Calculated properties

ordered GeS₀.₂₅Se₀.₇₅ (space group Pm) by PBE0 -> calculated minimum direct band gap 2.312 eV
LiInTe2 (space group P-4m2) by DFT (PBE) -> directionally averaged hole effective mass (harmonic mean) 0.316 m0, modulus of rigidity (Hill average) 11.13 GPa, Young's modulus (Voigt–Reuss–Hill average) 29.10 GPa, elastic constant C11 50.15 GPa, elastic constant C12 10.82 GPa
elpasolite Cs₂NaLuCl₆ by PBE0@PBE -> calculated band gap 7.40 eV
Al₃B₅As₈ (space group Cm) by DFT-LDA -> average volume per atom 16.9 A^3/atom